Calculated properties

According to HSE12s+SOC, Y3Ag2Si4 (C2/m, No. 12) has a calculated electronic band gap of 0.0 eV.
At the LDA level, Hf5CoZn4 (P4/mmm) shows an electronic DOS in a window of about ±0.2 eV centered on the Fermi energy of 0.484 states/eV per atom.
At the r2SCAN+D4 level, LuB2C (Pbam, No. 55) shows a mean atomic volume of 10 Å³ per atom.
At the evGW0@PBEsol level, ScSCl (Pmmn, No. 59) shows a calculated minimum direct band gap of 4.127 eV.
At the SOGGA level, ordered HgS0.25Te0.75 (P-4m2, No. 115) shows a bulk modulus K of 47 GPa.
At the r2SCAN+rVV10 level, orthorhombic NiGe (Pnma) (remark: doubtful: it includes the strain energy of another functional's geometry) shows a formation energy of -0.3 eV atom⁻¹.
At the HSE12s level, Sr3Ag3Zn7Ga (P1) (close pair) shows an electronic DOS in a window of about ±0.4 eV centered on the Fermi energy of 0.378 states/eV per atom.
At the HSE06 level, CaNi2Al2 (Fmmm, No. 69) shows a calculated electronic band gap of 0.0 eV.
According to HISS, a neutral zinc antisite on the magnesium site (Zn_{Mg}) in MgZn5S5Se (P3m1, No. 156) (cell size N_atoms = 48) has a calculated largest energy gap near the Fermi level of 3.155 eV and a calculated electronic gap between occupied and empty levels of 3.155 eV.
According to r2SCAN, a neutral vacancy on the platinum sublattice (V_{Pt}) (next to 8 Pt and 4 Ru) in RuPt6Pd (P4/mmm, No. 123) (32-atom supercell, referenced to the pure elements) has a defect formation enthalpy ΔH_f of 0.6 eV.
According to rVV10, a sheet of Li2TeI6 (R-3) (1 layer) has a cleavage energy E_cl of 0.3 J/m2.
According to r2SCAN, a neutral vacancy on the tin sublattice (V_{Sn}) in Zr5Zn2Sn (Fmmm, No. 69) (cell size N_atoms = 32) has an electronic DOS in a window of about ±0.4 eV centered on the Fermi energy of 1.230 states/eV per atom.
According to LDA, AsSeCl (P3m1, No. 156) has an orientationally averaged effective hole mass (harmonic average) of 0.711 mₑ.
At the PBEsol level, Li substituting for Au (next to 8 Au, 3 In and 1 Pd) in PdAu3In2 (C2/m) (1 in 18) shows an electronic DOS in a window of about ±0.4 eV centered on the Fermi energy of 0.311 states/eV per atom.
At the HSE06 level, the (11-20) surface of PdAuSnSb (P3m1) (8.4 Å film) shows an electronic DOS in a window of about ±0.2 eV centered on the Fermi energy of 0.327 states/eV per atom.
At the r2SCAN level, In2SnSiO6 (P31m) shows an orientationally averaged effective hole mass (harmonic average) of 0.988 mₑ, a median optical transition energy of 8.086 eV and an E_mix (ref. InSiO3 and InSnO3, both P-31m) of -16.79 meV/atom.